formula; system; method; remark; E(+1/0) − EV, with EV of amorphous In₃GaZn₂O₈ [eV]; conduction band minimum of amorphous In₃GaZn₂O₈ minus the (+1/0) charge transition level [eV]; E(+1/0) − EV, with EV of amorphous HfO₂ [eV]; conduction band minimum of amorphous HfO₂ minus the (+1/0) charge transition level [eV]
Ti on In's site near the interface of amorphous HfO2 on amorphous In3GaZn2O8; 0.9 Å into the amorphous In3GaZn2O8 from interface 2, at a site bonded to 6 O; DFT-HSE06; "one site in one model; one charge is only metastable; the glass itself may hold the carrier"; 3.16; -0.89; 3.15; 2.40